Calculated properties

Crystal	Symmetry	System	Method	Remark	Result
LaI2	Cm	neutral La vacancy, 36-atom cell	HSE06+D3(BJ)	-	density of states within about 0.4 eV of the Fermi level 0.587 states/eV per atom
NiCsC2N2Cl	I4/mmm	Au_{Ni} (next to 4 C), substituted fraction x = 1/4	PBEsol	doubtful	net spin moment of the cell 3.001 μB
Ga4Ca3Si2	-	(110) thin film, slab thickness of about 8 Å, indexed in the ordered cell, Ca atoms nearest the surface replaced with Sr	PBEsol	-	work function 3.6 eV
ordered YAgSe0.25S0.75Te	Cm	-	PBEsol	-	hole mass (harmonic mean over directions) 0.760 m_e; energy of mixing from YAgSeTe and YAgSTe in the R-3m structure 3.643 meV/atom